Calculations on N on S's site next to N on S's site in 2H-MoS2 [P63/mmc] (2H polytype, at the measured lattice, charge 0, D3h symmetry, local vibrational mode: the 2nd highest of 4, 2-fold degenerate) with DFT-PBEsol (remark: the structure may be metastable in r2SCAN) yield a harmonic wavenumber of 666 cm-1.
Calculations on the ligand transfer F* + Al(NMe2)3 → NMe2* + AlF(NMe2)2, which hands NMe2 to a top Li atom (originally bonded to 5 F) on (100) LiF (1.18 nm² cell) with r2SCAN+rVV10 (remark: the saddle may be that of another motion) yield a Bader charge of the reacting Li atom at the transition state of 0.91 e, a Bader charge of the reacting F atom at the transition state of -0.93 e, a Bader charge of the reacting Al atom at the transition state of 2.54 e and a Bader charge of the reacting N atom at the transition state of -1.25 e.
With HISS, we obtain for the carbon–silicon complex (C(O)–Si(Hf)) in monoclinic HfO2 (on the O site with 4 Hf neighbours at a mean 2.20 Å, net spin 1 μB at charge +1 and 0 μB at charge 0) (remark: it has rearranged away from the named sites; one charge is never the lowest (negative U); the host also self-traps holes; such values missed their lab check) an emission width at 0 K (hole capture at charge 0) of 0.56 eV.
With PBEsol on r2SCAN+rVV10 geometries, we obtain for ferroelectric orthorhombic (Pca2_1) Hf0.5Zr0.5O2(001) sandwiched between short-circuited Si-terminated CoSi2(001) electrodes (8 cation planes thick, ordered alloy, fluorite-type CoSi2 strained to fit the film, abrupt single-domain model, polarization counted from cubic fluorite, with 1/2 F added for each outermost cation at its top interface, polarized toward the top interface) (remark: not checked against measurements; the electrode is strained by up to 5.1%) a shift of the top interface's electron barrier from the stoichiometric interface's of 0.00 eV.
Calculations on manganese diffusion by exchange with a vacancy in tetragonal Nb4N3 [I4/mmm] (on Nb's site, paired with a vacancy of Nb, rich limits set by the pure elements or spontaneous vacancies, ignoring other compounds) with RPBE on r2SCAN geometries (remark: the same calculation in r2SCAN missed its lab check; diffusion in real samples may be far faster) yield an activation energy of diffusion with equilibrium vacancies (Nb-rich) of 4.41 eV and an activation energy of diffusion with equilibrium vacancies (N-rich) of 3.04 eV.
Calculations on an O atom (neighbours Zn at 2.01 Å (which has 4 O), Zn at 2.03 Å (5 O), In at 2.05 Å (4 O), In at 2.25 Å (4 O); 2.44 Å from the defect) at an O vacancy (charge 0; the missing O was bonded to 4 In; nearest metals In at 1.7 Å, In at 1.8 Å, In at 2.5 Å, Zn at 2.9 Å and In at 2.9 Å) in non-crystalline In-Zn oxide of metal composition In:Zn = 1:2 (1 eV broadening, energy scale calibrated to ZnO's measured peak) with r2SCAN with half a core hole (remark: such values missed their lab check; a learned potential made the glass; includes a lasting rearrangement of the glass) yield an onset of the O K-edge absorption (where the cross-section reaches 0.25 Mb) of 530.78 eV, a centroid of the O K-edge absorption (over 528 to 548 eV) of 538.62 eV, a peak energy of the O K-edge absorption (1st of 4 peaks) of 531.9 eV, a peak energy of the O K-edge absorption (2nd of 4 peaks) of 534.3 eV, a peak energy of the O K-edge absorption (3rd of 4 peaks) of 538.7 eV and a peak energy of the O K-edge absorption (4th of 4 peaks) of 541.3 eV.
With DFT-HSE06, we obtain for the Ga_Al centre near the interface of Al2O3-capped Al0.25Ga0.75N(0001) (1.7 Å into the amorphous Al2O3 from interface 1, the Ga face, (0001), of Al0.25Ga0.75N against Al2O3, at a site bonded to 5 O) (remark: one site in one model) a net spin moment (charge state 0) of 0.00 μB, a length of the Ga atom's shortest bond, to O (charge state 0) of 1.830 Å and an intrinsic atomic orbital (IAO) charge of the Ga atom (charge state 0) of 1.17 e.
Calculations on a Zn atom (bonded to 4 O at 1.93 to 2.05 Å) in non-crystalline In-Zn oxide of metal composition In:Zn = 5:1 (defect-free, quenched sample 3) with LAK on r2SCAN geometries (remark: such values missed their lab check; a learned potential made the glass) yield a quadrupole coupling C_Q of ⁶⁷Zn of 21.6 MHz.
Calculations on Re(i) diffusion in cubic Mo3Si [Pm-3n] with RPBE on r2SCAN geometries (remark: not checked against measurements) yield a migration barrier (in all three dimensions) of 1.56 eV, a solution energy at the highest saddle (against bulk Re) of 8.28 eV, an energy of the true interstitial above the lowest form, where it takes a host atom's site of 0.47 eV and a migration barrier as a true interstitial, never resting on a host atom's site of 1.09 eV.
With ωB97M-V/SMD//B3LYP-D4, we obtain for SiF3-SiH2F (Si cluster model), second transition state of Si-Si bond cleavage by F⁻ in aqueous solution (3 further explicit waters, etchant at 1 mol/L, associative path; at this point: Si-O forms) a Si-Si Wiberg bond order (bond to the leaving group) of 0.85, an intrinsic atomic orbital charge on the central Si of 1.65 e, an intrinsic atomic orbital charge on the leaving Si of 0.78 e and a Si-O Wiberg bond order (forming bond) of 0.15.
With rev-vdW-DF2, we obtain for an adsorbed Pt monomer on ML 1T-SnS2 (remark: the same calculation in r2SCAN+rVV10 missed its lab check on metal adatoms) an adsorption energy from the free atom (negative if bound) of -5.057 eV.
With rev-vdW-DF2//r2SCAN+rVV10, we obtain for the removal of one surface atom as AgH(g) on initially bare Ag(111), after adsorbing 10.4 H per nm² (0.86 nm² cell) (remark: not checked against measurements; an upper bound) a removal energy (at the easiest site found, with any ligands taken from the surface) of 2.94 eV.
Calculations on interstitial O in the SiO2/Si(111) interface region (0.6 Å into the Si from interface 1, bonded to 2 Si at charge 0, bonded to 2 Si at charge -2, Fermi level at the VBM of Si, against O2 molecules) with DFT-HSE06 (remark: one site in one model; its depth differs with its charge; not checked against measurements) yield a formation energy (charge -2) of 1.10 eV.
With DFT-HSE06, we obtain for phosphorus on the gallium site in GaP (charge -1, spin 1/2, about C3v symmetry, nucleus: Ga with 4 P at 2.32 to 2.38 Å, 4.66 Å from the atom with the most spin, mean of 3 alike) (remark: the isotropic part lacks core polarization) an isotropic ⁶⁹Ga hyperfine coupling a of -4.43 MHz and an axial ⁶⁹Ga hyperfine coupling b (A∥ = a + 2b) of 0.31 MHz.
Calculations on an O atom (bonded to 3 In and 1 Ga at 1.94 to 2.25 Å) in non-crystalline In-Ga oxide of metal composition In:Ga = 1:1 (defect-free, quenched sample 8) with r2SCAN with semicore states (remark: such values missed their lab check; a learned potential made the glass; the sign means little, as η is near 1) yield a quadrupole coupling C_Q of ¹⁷O of -2.15 MHz.
With r2SCAN+SOC + Boltzmann transport with a constant mean free path, we obtain for Ta4Pd3Te16 [C2/m] (r2SCAN structure, axes b < c < a) (remark: the same calculation in r2SCAN missed its lab check; without dispersion, so weakly bound layers or chains may lie too far apart; the mean Hall coefficient's sign depends on the scattering that is assumed; may not be converged; so anisotropic that a polycrystal's value can lie far from the mean) an ordinary weak-field Hall coefficient at 295 K (negative if electron-like) (averaged over directions) of 3.32 ×10⁻¹⁰ m³/C.
With HISS, we obtain for an O vacancy with added F near the interface of amorphous ZrO2 on amorphous SiO2 (1.2 Å into the amorphous ZrO2 from interface 1) (remark: one site in one model; the defect moves or rebonds away from this site; a lower structure may be missing; includes a wider rearrangement of the stack; its depth differs with its charge; not checked against measurements) a passivation reaction energy (negative if exothermic) exchanging atoms with F2 molecules (Fermi level at mid-gap of amorphous ZrO2) of -3.85 eV and a passivation reaction energy (negative if exothermic) from HF, releasing 1/2 H2 (Fermi level at mid-gap of amorphous ZrO2) of -0.81 eV.
Calculations on Be on Ga's site in beta-Ga2O3 [C2/m] (on the Ga site with 4 O neighbours at a mean 1.84 Å, net spin 1 μB at charge 0 and 0 μB at charge -1) with DFT-HSE06 (remark: the carrier changes its orbital on the way; such barriers missed their lab check, and real ones can be far lower) yield a classical capture barrier from the configuration-coordinate curves (electron capture at charge 0) of 0.35 eV and a Marcus capture barrier (electron capture at charge 0) of 0.49 eV.
Calculations on the hafnium–fluorine complex (Hf(In)–F(i)) in bixbyite In2O3 (charge +1, spin 1/2, on the In site with 6 O at a mean 2.19 Å, about C1 symmetry, nucleus: Hf with 1 F at 2.07 Å and 6 O at 2.07 to 2.17 Å, part of the defect, 2.12 Å from the atom with the most spin) with PBEsol on HSE06 geometries (remark: a lower, rearranged state exists) yield a net spin on the atom (in its Voronoi cell) of -0.010 electrons.
With r2SCAN+rVV10, we obtain for the band of the antisymmetric C-H stretch of CH3 bonded to three Rh (2 modes per cell) at the reacting site after the step InMe3 → InMe2* + Me* on bare Rh(111) (1.0 nm² cell) (remark: the product may have lower forms) a mean length of the stretching bonds of 1.117 Å and a Cartesian force constant between the bond's two atoms (along the bond) of 24.5 eV/Å².
With HSE06 (partly with r2SCAN force constants) + T-matrix and Boltzmann transport, we obtain for a magnesium substitutional in diamond (C) (neutral, 2 unpaired electrons, 1e20 defects/cm³) (remark: the same calculation in r2SCAN missed its lab check; leaves out scattering by the defect's spin or reorientation; rough, as its spin state depends on the k-points; rough, as a distortion around the defect is nearly unstable) a lattice thermal conductivity at 300 K (with only the defect's mass change) of 1380 W/(m K) and a lattice thermal conductivity at 300 K (with only the defect's force-constant change) of 323 W/(m K).
With r2SCAN+rVV10 on rev-vdW-DF2 geometries, we obtain for an ordered monolayer of the silanetriol C7H10O3Si (O-H* + R-Si(OH)3 → O-Si(OH)2R* + H2O, R = benzyl) on β-Si3N4(0001) surface with 6.0 OH/nm² and 6.0 NH/nm² (2 molecules per nm², 1 per cell) (remark: this kind of calculation missed its lab check; such changes were mostly too negative; the silanes aren't cross-linked) a change in work function on coating (the step in the vacuum level, with no band bending) of -0.79 eV.
Calculations on monoclinic P21/c Hf0.5Zr0.5O2 with 12.5% cation-site La doping and 3.12% of O sites vacant for charge compensation (clamped to the polar phase's (111) plane at +2% biaxial strain, in its own lowest orientation, one quasi-random Hf14Zr14La4O62 cell) with r2SCAN+rVV10 (remark: not checked against measurements; the polar phase is strongly distorted) yield an energy relative to the polar Pca21 film of 16.4 meV per formula unit.
Calculations on a fluorine-on-oxygen substitution in alpha-quartz GeO2 [P3_121] (net spin 1 μB at charge 0 and 0 μB at charge -1, in a metastable form at charge 0) with DD-r2SCAN (remark: one charge is never the lowest (negative U); it has rearranged away from the named sites; one vibration describes it poorly; such values missed their lab check) yield a Huang Rhys factor (charge 0, from the geometry of charge -1) of 140, an effective phonon energy (charge 0, along the 0/-1 configuration coordinate) of 17 meV, a Huang Rhys factor (charge -1, from the geometry of charge 0) of 89, an effective phonon energy (charge -1, along the 0/-1 configuration coordinate) of 26 meV and an emission width at 0 K (hole capture at charge -1) of 0.50 eV.